AsTeSe in C2/m by r2SCAN+rVV10 -> single-layer electron affinity 3.81 eV, monolayer thickness excluding van der Waals radii 3.06 angstrom, d_interlayer (bulk) 5.09 angstrom, shortest distance between atoms in adjacent layers 3.26 angstrom